DFT results

When the reaction [C5H4N]* + MoCl5 → Cl* + [C5H4N]MoCl4* at a full inhibitor layer of pyridine (bound by pyridine → C5H4N* + ½ H2; 4.5 per nm²), less one molecule per cell, on bare TiN(100) surface (1.78 nm² supercell, gas pressure 10 Pa) is calculated with transition-state theory on r2SCAN+rVV10 (remark: not checked against measurements; in the adsorbed product the ligand only bridges to the surface; other bonds change too; the product can fall back, so it assumes a further step that takes 1 s; with estimated vibrations), the log10 of the net rate per site in s⁻¹ at 250 °C, ignoring competing reactions is -10.8, the log10 of the net rate per site in s⁻¹ at 400 °C, ignoring competing reactions is -8.4 and the log10 of the net rate per site in s⁻¹ at 550 °C, ignoring competing reactions is -6.9. When Cr<sub>Hf</sub> in m-hafnium oxide (charge -1, spin 3/2, about C1 symmetry, nucleus: Hf with 7 O at 2.04 to 2.24 Å, 3.09 Å from the atom with the most spin) is calculated with PBEsol on HSE06 geometries (remark: hardly checked against measurements for such a metal; the isotropic part lacks core polarization), the isotropic hyperfine coupling constant of ¹⁷⁷Hf is 7.99 MHz and the axial hyperfine constant b of hafnium-177 with A∥ = a + 2b is 0.29 MHz. We ran ωB97M-V//ωB97X-D3(BJ) on the gas-phase dissociation AlClBr⁻ → AlCl⁻ + Br (remark: not checked against measurements) and found that its ΔE<sub>diss</sub>(0 K) is 4.60 eV. When the ligand-exchange equilibrium [Ni(H<sub>2</sub>O)<sub>6</sub>]²⁺ + C<sub>3</sub>H<sub>10</sub>N<sub>2</sub> ⇌ [Ni(C<sub>3</sub>H<sub>10</sub>N<sub>2</sub>)(H<sub>2</sub>O)<sub>4</sub>]²⁺ + 2 H<sub>2</sub>O in water (ligand, in any protonation state: 1,3-diaminopropane) is calculated with ωB97M-V/SMD//B3LYP-D4 with 12 explicit outer waters (remark: this method missed its lab check; the method's mean absolute error on like measurements is 1.8 log units), the log10 of the complex formation constant at 25 °C is 11.6 and the Δ<sub>r</sub>G⦵(25 °C) is -66.4 kJ mol⁻¹. When the reaction [C6H6N]* + Ru(tmm)(CO)3 → [C6H6N]Ru(tmm)(CO)2* + CO (Ru(tmm)(CO)3 = tricarbonyl(trimethylenemethane)ruthenium) at a full inhibitor layer of aniline (bound by aniline + OH* → C6H6N* + H2O; 2.3 per nm²) on hydroxylated monoclinic ZrO2(-111), with 4.5 bridging OH per nm² (1.33 nm² cell, gas at 10 Pa) is calculated with transition-state theory on ωB97M-V//r2SCAN+rVV10 (remark: not checked against measurements; an unconfirmed saddle; with estimated vibrations), the Arrhenius activation energy of the surface reaction starting from the adsorbed state at 250 °C is 1.90 eV, the log10 of the rate constant from the adsorbed state in s⁻¹ at 250 °C is -5.2, the common logarithm of the rate coefficient for the reverse process (per second) at 250 °C is 8.0 and the log10 of the reaction probability per surface collision at 250 °C is -14.0. When the band of the rock of CH3 bonded to O (4 modes per cell) at the reacting site after the step Si-H* + Si(nPr)(OMe)3 → Si-Si(nPr)(OMe)2* + MeOH on Si(100)-(2×1), with one H on each dimer atom (1.2 nm² cell) is calculated with rev-vdW-DF2 (remark: the product may have lower forms), the intensity-weighted centroid of the harmonic frequencies is 1158 cm⁻¹. When the reaction MoOF3* + H2 → MoHOF2* + HF on a-TiO<sub>2</sub> (4.1 OH/nm²) bearing O-MoOF<sub>3</sub>* from O-H* + MoOF<sub>4</sub> → O-MoOF<sub>3</sub>* + HF (1.46 nm² periodic slab model) is calculated with r2SCAN+rVV10 (remark: one patch of a glass that a learned potential made), the Bader charge of the reacting Ti atom at the transition state is 2.36 e, the Bader charge of the reacting Mo atom at the transition state is 2.76 e and the Bader charge of the reacting F atom at the transition state is -0.72 e. We ran ωB97M-V/SMD//B3LYP-D4 on the first transition state in the aqueous cleavage of the Si-O bond of Si(OSiH3)2(OH)-OSiH3 (a cluster model of SiO2) by water (helped by F⁻) (3 further explicit waters, etchant at 1 mol/L, associative path; at this point: Si-O forms) and found that its WBI of the Si–O bond to the leaving group is 0.61, its central Si atomic charge (IAO) is 1.88 e, its intrinsic atomic orbital (IAO) charge of the departing oxygen is -1.02 e and its Wiberg bond index of the forming Si–O bond is 0.22. We ran HSE06 hybrid DFT on H interstitial in an amorphous In-Ga mixed oxide (In:Ga = 1:5 by moles of metal) (180-atom model no. 4) (remark: a learned potential made the glass; not checked against measurements; the RPA puts such levels lower in energy) and found that its charge transition level ε(+1/-1) below the CBM using the lowest-energy site of each charge state (-1 state restricted to the hydride) is -0.27 eV and its E<sub>c</sub> − E(+1/-1), lowest-energy site for each charge state is -0.19 eV. We ran scalar-relativistic ωB97M-V on a two-atom system of uncharged Zn and Tl in free space (lowest electronic state found, relative to the separated-atom limit) (remark: not checked against measurements; lacks spin-orbit coupling, which matters here) and found that its interaction energy ΔE<sub>int</sub> at 1.8 Å is 6.557 eV, its interaction energy ΔE<sub>int</sub> at 2 Å is 2.742 eV, its interaction energy ΔE<sub>int</sub> at 2.2 Å is 1.028 eV, its interaction energy ΔE<sub>int</sub> at 2.4 Å is 0.263 eV and its interaction energy ΔE<sub>int</sub> at 2.6 Å is -0.061 eV. We ran r2SCAN meta-GGA on the F<sub>O</sub>–Cu<sub>Zn</sub> complex in wurtzite zinc oxide (P6<sub>3</sub>mc) (lowest-energy configuration for each charge state) (remark: not checked against measurements) and found that its relaxation volume in charge state +1 with the Fermi level at the valence band maximum is 5.7 Å^3, its relaxation volume in charge state +1 with the Fermi level at the conduction band minimum is 7.4 Å^3, its formation energy shift per percent of tensile biaxial (001) strain, q = +1, at E<sub>F</sub> = E<sub>V</sub> is -107 meV/%, its dE_f/dε for uniaxial stress ∥ [100] (ε > 0 in tension, q = +1, E<sub>F</sub> = E<sub>VBM</sub>, min. over orientations) is -39 meV/% and its upper limit over orientations of the formation energy vs. tensile strain slope, uniaxial stress along [100], charge +1, Fermi energy at the valence band edge is -23 meV/%. We ran LAK on r2SCAN geometries on an O atom (bonded to 1 In, 1 Ga and 1 Zn; to 1 In and 2 Ga without the defect; 2.16 Å from the defect) at an O vacancy (charge +2; the missing O was bonded to 1 Ga and 3 Zn; nearest metals Zn at 1.8 Å, Ga at 2.0 Å, Zn at 2.8 Å, Zn at 2.8 Å and In at 3.5 Å) in low-density amorphous structure of InGaZnO<sub>4</sub> at 5.24 grams per cubic centimetre (remark: such values missed their lab check; a learned potential made the glass; includes a lasting rearrangement of the glass) and found that its ¹⁷O quadrupolar coupling constant C_Q is 4.74 MHz. When the gas-phase reaction SnMe2(NH2)2 → SnMe(NH2)2 + Me is calculated with CCSD(T)//PBE0-D3(BJ), the bond-breaking enthalpy at 298 K is 281.0 kJ mol⁻¹. We ran DFT (PBEsol) on wurtzite AlN with Ca on 8.33% of the cation sites and Zr on 8.33% of the cation sites ((0001) film at -1% biaxial strain, one quasi-random Al40Ca4Zr4N48 cell) (remark: not checked against measurements) and found that its c-axis longitudinal acoustic velocity with piezoelectric stiffening is 9.38 km s⁻¹. We ran DFT (PBEsol) on a CaTiO<sub>3</sub>-based perovskite alloy with 2 La on the Ca sublattice and 2 Sc on the Ti sublattice per 8 formula units (single stress-free SQS, space group P1, pseudocubic axes a ≤ b ≤ c, single-domain response at 0 K and constant strain) (remark: the same calculation in r2SCAN+rVV10 missed its lab check; the perovskite cell's tilts and polarity may come from its cation order; functionals disagree on how polar it is; seems to include a switch that may be irreversible; the cell is polar, so this may be a frozen ferroelectric's response; r2SCAN+rVV10 overestimates undoped CaTiO3's permittivity) and found that its a-axis large-signal dielectric constant κ for a ±1 MV/cm field swing is 186, its induced polarization along the a axis at 1 MV/cm for the stiffer field polarity is 9.20 μC cm⁻², its volumetric energy density on charging to 1 MV cm⁻¹ in the dielectrically stiffer sense along a is 3.73 J/cm³, its ΔP<sub>a</sub> at E = 1 MV/cm (softer polarity) is 23.60 μC cm⁻² and its energy storage density at 1 MV/cm along the a axis, in the softer sense is 4.04 J/cm³. We ran rev-vdW-DF2 on B in place of one Mo atom 2.1 Å below the Mo(110) surface (remark: this method missed its lab check on pure metals) and found that its reaction energy of B-for-Mo substitution by BH<sub>3</sub> gas, with 3/2 H<sub>2</sub>(g) and solid Mo as by-products is 0.69 eV and its energy of the impurity at this site relative to the same kind of site 4.4 Å deep (negative means more stable here) is -0.09 eV. When a Zn atom (neighbours O at 1.93, 2.05, 2.12 and 2.13 Å; H at 1.70 Å; nearest metal Zn at 3.04 Å; 1.7 Å from the defect) at interstitial H (charge 0; as H on metal; nearest metals Zn at 1.7 Å, Zn at 1.7 Å, Ga at 2.9 Å, Zn at 3.0 Å and Zn at 3.1 Å) in non-crystalline Ga-Zn oxide of metal composition Ga:Zn = 1:5 is calculated with HSE06 on r2SCAN geometries (remark: a learned potential made the glass; the structure isn't a minimum in HSE06; this form is never the stable one in HSE06), the site-projected s spin magnetisation (PAW sphere) is -0.012 electrons, the p spin population ρ<sub>p</sub> inside the atom's PAW sphere is -0.014 electrons and the on-site d spin population (PAW sphere) is 0.098 electrons. When Ca-Ge co-doped wurtzite AlN with 12.5% Ca and 12.5% Ge on the cation sites (unstressed, disorder represented by a single Al<sub>36</sub>Ca<sub>6</sub>Ge<sub>6</sub>N<sub>48</sub> quasirandom cell) is calculated with r2SCAN meta-GGA (remark: the same calculation in r2SCAN+rVV10 missed its lab check), the kt2 (electromechanical coupling) is 5.7 %. When the reaction O-Si(nPr)Cl2* + H2O → O-Si(nPr)Cl(OH)* + HCl (co-reactant's ligand exchange; following O-H* + Si(nPr)Cl3 → O-Si(nPr)Cl2* + HCl; the grafted Si is bonded to one O of the surface) on amorphous SiO<sub>2</sub> with 4.1 OH/nm² (1.45 nm² simulation cell) is calculated with r2SCAN+rVV10 (remark: this method missed its lab check on barriers; a lower path may exist; one patch of a glass that a learned potential made), the activation energy from the adsorbed state is 0.81 eV, the relative energy of the transition state (zero = separated reactants) is 0.22 eV and the activation energy of the reverse reaction starting from the adsorbed products is 0.68 eV. When Cu(H<sub>2</sub>O)<sub>4</sub>+ + C<sub>7</sub>H<sub>5</sub>O<sub>2</sub>- = Cu(C<sub>7</sub>H<sub>5</sub>O<sub>2</sub>)(H<sub>2</sub>O)<sub>2</sub> + 2 H<sub>2</sub>O (in aqueous solution) (ligand, in any protonation state: benzoate) is calculated with ωB97M-V/C-PCM//B3LYP-D4 with no outer waters (remark: the same calculation in ωB97M-V/SMD missed its lab check), the log10 of the complex formation constant at 25 °C is 8.6. We ran PBE0-D3(BJ)/SMD//B3LYP-D4 on Si–O bond scission in Si(OH)F<sub>2</sub>-OSi(OH)<sub>3</sub>, a molecular model of SiO<sub>2</sub>, via acidic hydrolysis with H<sub>3</sub>O⁺ in water (associative pathway, 3 additional explicit waters, etchant concentration 1 mol/L) (remark: this method missed its lab check; probably too high, as the hydronium must stay beside the bond) and found that its free energy of the pre-reaction complex with respect to the isolated reactants at 25 °C is 16.3 kJ mol⁻¹, its ΔG‡(TS1) vs. separated reactants (Si–O formation, 25 °C) is 52.6 kJ mol⁻¹, its relative free energy ΔG of the adduct IM1 at 25 °C (separated reactants taken as zero) is 44.7 kJ mol⁻¹, its free energy of the hydrogen-transfer transition state TS2 with respect to the isolated reactants at 25 °C is 73.3 kJ mol⁻¹, its relative Gibbs energy of the adduct INT2 (25 °C, separated reactants as zero) is 71.2 kJ mol⁻¹ and its G(TS3, H transfer) − G(isolated reactants) at 25 °C is 71.9 kJ mol⁻¹. We ran transition-state theory with Eckart tunneling on PBE0-D3(BJ)//ωB97X-D3(BJ) on the gas-phase reaction WF6 + SiH3OSiOSiH3 → W(SiF(OSiH3)2)F5 (second reactant: a molecular model of a twofold Si, which is a silylene; surface modeled: silica) (remark: not checked against measurements) and found that its log₁₀[k<sub>∞</sub>(100 °C)/(cm³ molec⁻¹ s⁻¹)] is -15.1, its log₁₀[k<sub>∞</sub>(200 °C)/(cm³ molec⁻¹ s⁻¹)] is -15.1, its log₁₀[k<sub>∞</sub>(300 °C)/(cm³ molec⁻¹ s⁻¹)] is -15.1 and its log₁₀[k<sub>∞</sub>(400 °C)/(cm³ molec⁻¹ s⁻¹)] is -15.1. When the etch step (*N)2(*NH)HfF + HF(g) + H2O(g) → (*N)2HfF2···*NH2 + H2O(g) (HF adding across the Hf-N back bond (to *NH), with H2O as the proton's relay; Hf in place of the reacting Si atom; the site also has a dative bond to *NH) on (0001)-oriented β-Si<sub>3</sub>N<sub>4</sub> covered by NH<sub>2</sub> and NH species at respective areal densities of 6.0 and 6.0 per nm² (lateral cell size: 1.50 nm²) is calculated with rev-vdW-DF2//r2SCAN+rVV10 (remark: r2SCAN+rVV10 missed its lab check on barriers), the activation energy from the adsorbed state is 0.42 eV, the transition state energy E<sub>TS</sub> referenced to the free reactants is -0.76 eV, the reverse barrier height measured from the adsorbed product state is 1.11 eV and the overall barrier height (greatest energy of any state above any preceding one, desorption steps included) is 0.42 eV. We ran rev-vdW-DF2 on CHCHCHCC adsorbed on Si-terminated CoSi2(111) precovered with 16.1 Si per nm² (1.12 nm² cell) and found that its shortest C-Si distance (adsorbate C, surface Si) is 1.82 angstrom, its longest carbon-carbon bond length in the adsorbate is 1.49 angstrom and its longest C–H bond in the adsorbed species is 1.10 angstrom.